Simulation summary

compound & symmetry & theory & density [g/cm^3] & decomposition energy (negative if stable) [meV atom⁻¹] & E$_{coh}$ [eV per atom] & DOS(E$_F$) [per eV per atom] \\
\hline
Na$_2$Li & P4/nmm & r²SCAN & 0.91 & 17 & 1.23 & 0.43 \\